tetragonal ordered Si₀.₅Ge₀.₅C [P-4m2] was studied in B3LYP (remark: doubtful: it includes the strain energy of another functional's geometry), where its mixing energy relative to SiC and GeC in the F-43m structure equals 9.458 meV/atom.